DFT results

We ran PBE+D3(BJ) on the neutral Vac_Sn defect in alpha-elemental tin (Fd-3m, no. 227) (simulation box of 32 atoms) and found that its electronic DOS in a window of about ±0.4 eV centered on the Fermi energy is 0.332 states/eV per atom.
We ran r²SCAN+rVV10 on the Hf_W defect in TaWMoN3 (P3m1, no. 156) (1 of 4 replaced) and found that its electronic DOS in a window of about ±0.4 eV centered on the Fermi energy is 0.369 states/eV per atom.
We ran GGA-PBE on LaIrSi3 (I4mm, no. 107) and found that its electronic DOS in a window of about ±0.4 eV centered on the Fermi energy is 0.325 states/eV per atom.
When tungsten monoboride (C2/c, no. 15) is calculated with LDA, the electronic DOS in a window of about ±0.4 eV centered on the Fermi energy is 0.315 states/eV per atom.
We ran TPSS on SnGe2 (P3m1) and found that its electronic DOS in a window of about ±0.4 eV centered on the Fermi energy is 0.079 states/eV per atom.
When the As_Sn defect in ordered Sn0.25Ge0.75 (Fmm2, no. 42) (1 of 8 replaced) is calculated with revPBE (remark: doubtful), the electronic DOS in a window of about ±0.4 eV centered on the Fermi energy is 0.149 states/eV per atom.
When the Al_Si defect (3-fold site) in Si2CGe (R3m, no. 160) (ε_biaxial = +0.5%, strain plane (0001) in the ordered-cell basis, Al doping level 12.5%) is calculated with r²SCAN, the electronic DOS in a window of about ±0.4 eV centered on the Fermi energy is 0.108 states/eV per atom.
We ran GGA-PBE on nickel monoboride (Pnma, no. 62) and found that its electronic DOS in a window of about ±0.4 eV centered on the Fermi energy is 0.408 states/eV per atom.